DFT results

amorphous 1:3:6 indium-gallium-zinc oxide, O atom (bonded to 4 Zn at 1.93 to 2.15 Å), quenched, defect-free, sample ID 4 by DFT-r2SCAN (remark: such values missed their lab check; a learned potential made the glass; the sign means little, as η is near 1) → oxygen-17 quadrupolar coupling C_Q 2.04 MHz, quadrupole asymmetry parameter η 0.98